[rev-vdW-DF2] Cu3Mg2O6Zn (Pm) (remark: doubtful: a missing or small moment may come from starting with too little spin, or none): R(589 nm) = 31.77 %, n(589 nm) = 1.413, extinction coefficient κ (λ = 589 nm) = 1.569, n(193 nm) = 1.841, extinction coefficient κ (λ = 193 nm) = 0.828
[SOGGA] AgAlS2 (Amm2): R(589 nm) = 23.91 %, n(589 nm) = 2.895, extinction coefficient κ (λ = 589 nm) = 0.223, n(193 nm) = 2.318, extinction coefficient κ (λ = 193 nm) = 1.883; vs experimental value: AgAlS2 (chalcopyrite, I-42d): refractive index = 2.3
[DFT (PBEsol)] AlO8Ta2Ti (P2): R(589 nm) = 12.90 %, n(589 nm) = 2.090, extinction coefficient κ (λ = 589 nm) = 0.223, n(193 nm) = 1.823, extinction coefficient κ (λ = 193 nm) = 1.319
[DFT (PBEsol)] Co5FeGa2 (I4/mmm): R(589 nm) = 53.79 %, n(589 nm) = 2.864, extinction coefficient κ (λ = 589 nm) = 3.140, n(193 nm) = 1.858, extinction coefficient κ (λ = 193 nm) = 2.176